r2SCAN run on inverse spinel MgGa2O4 (Imma), neutral O vacancy (next to 3 Ga and 1 Mg), 28-atom cell finished: computed widest gap near the Fermi level = 1.869 eV, computed gap between filled and empty levels = 1.869 eV
vdW-DF-cx run on (100)-oriented Pb4SnSe5 surface (I4/mmm), slab thickness = 4.3 Å finished: ionization energy = 4.66 eV